Computed values

formula & space group & theory & result \\
\hline
Y2PtGe3 & Fmmm & r²SCAN & reflectance at 450 nm 48 %; reflectance at 550 nm 51 %; reflectance at 633 nm 52 %; reflectance at 650 nm 51 % \\
InAlSb2 & I-42d & r2SCAN+rVV10 & m* of holes parallel to the (001) plane 0.37 mₑ; hole effective mass along c 0.36 mₑ \\
Na6TlBr8 & No. 225 & r2SCAN+rVV10 & theoretical energy gap including spin-orbit interaction 0.00 eV \\
Ti2Pd9Cu & P4/mmm & r²SCAN & unscreened Drude plasma energy 3.78 eV; lowest principal unscreened plasma frequency 2.56 eV; ħω of the lowest plasmon 8.70 eV; LSPR quality factor −ε′/ε″ (λ = 633 nm) 0.13; solar absorptance of an opaque sample 36 %; visible light transmittance of a 10 nm film 12 % \\